Simulation summary

formula & symmetry & system & theory & result \\
\hline
Co3NiMn4 & Im-3m & - & MACE-MPA-0 (machine-learned potential) & min. optical phonon freq. at Γ (imag. as negative) 123.3 cm^-1 \\
triclinic KGe₂H₃O₅ & P1 & - & PBEsol & min. optical phonon freq. at Γ (imag. as negative) 51.44 cm^-1; mean clamped-ion dielectric constant 2.907; direction-averaged n(0) 1.705 \\
rhombohedral Ga₂Se₂Te & R3̄m & -0.5% (0001) biaxial strain & LDA & min. optical phonon freq. at Γ (imag. as negative) -26.01 cm^-1 \\
trigonal Ag₂Sn₃ & P3̄m1 & at the lattice parameters of Ag₂In₃ & r2SCAN & min. optical phonon freq. at Γ (imag. as negative) 37.15 cm^-1 \\
In4P3As & P3m1 & - & r2SCAN & min. optical phonon freq. at Γ (imag. as negative) 40.48 cm^-1; Tr(κL)/3 at 300 K 36.39 W m⁻¹ K⁻¹; lattice thermal conductivity perpendicular to the c axis at 300 K 38.65 W m⁻¹ K⁻¹; c-axis κ_lat at 300 K 31.87 W m⁻¹ K⁻¹; mean κ_lat of the monoisotopic crystal at T = 300 K 36.52 W m⁻¹ K⁻¹ \\
cubic CuPd₂In & Fm3̄m & - & HISS & min. optical phonon freq. at Γ (imag. as negative) 129.2 cm^-1 \\
CsCl-type CoGa & - & +3% (111) biaxial strain & MACE-MPA-0 (machine-learned potential) & min. optical phonon freq. at Γ (imag. as negative) 164.6 cm^-1 \\
RbKAgTiOF5 & Imm2 & - & SevenNet-l3i5 (machine-learned potential) & min. optical phonon freq. at Γ (imag. as negative) -66.59 cm^-1 \\